DFT results

At the r2SCAN+rVV10 level, an α-In2Se3-type monolayer of In2S3 (uniform polarization reversal at fixed lattice, starting with the fourfold metal below and sixfold above, s is the path length over all atoms) (remark: not checked against measurements) shows a height of the middle anion above the metals' mean at s = 0.39 Å of 0.36 Å, a height of the middle anion above the metals' mean at s = 0.83 Å of 0.32 Å, a height of the middle anion above the metals' mean at s = 1.35 Å of 0.23 Å, a height of the middle anion above the metals' mean at s = 1.73 Å of 0.15 Å, a height of the middle anion above the metals' mean at s = 2.15 Å of 0.06 Å and a height of the middle anion above the metals' mean at s = 2.63 Å of -0.02 Å.